First-principles data

2H-aluminium nitride, nearest-neighbor B_Al–B_Al pair, charge -1, spin 1/2, about C1 symmetry, nucleus: Al with 4 N at 1.88 to 2.01 Å, 3.18 Å from the atom with the most spin | DD-PBE0 on HSE06 geometries (remark: this charge is never the stable one; the isotropic part lacks core polarization) | isotropic ²⁷Al hyperfine coupling a 83.0 MHz | axial ²⁷Al hyperfine coupling b (A∥ = a + 2b) 3.11 MHz
α-aluminum(III) oxide [R-3c], nearest-neighbor Mg_Al–Si_Al pair, charge +1, spin 1/2, about C1 symmetry, nucleus: Al with 6 O at 1.83 to 2.05 Å, 2.05 Å from the atom with the most spin | PBEsol on HSE06 geometries (remark: the isotropic part lacks core polarization) | isotropic ²⁷Al hyperfine coupling a -7.61 MHz | axial ²⁷Al hyperfine coupling b (A∥ = a + 2b) 0.40 MHz